First-principles data

We ran DD-PBE0 on HSE06 geometries on the N_O-H_i associate in o-HfO2 in Pca2_1 (charge +1, spin 1/2, on the O site with 3 Hf at a mean 2.10 Å, about C1 symmetry, nucleus: O with 3 Hf at 2.05 to 2.14 Å, 2.88 Å from the atom with the most spin) (remark: this charge is never the stable one; the electron may be partly the host's own) and found that its ¹⁷O isotropic hyperfine coupling constant is -3.31 MHz, its A_dip(¹⁷O) (A∥ = A_iso + 2A_dip) is -4.30 MHz, its CQ(¹⁷O) is 1.33 MHz and its site spin magnetisation (Voronoi-cell integration) is 0.025 electrons.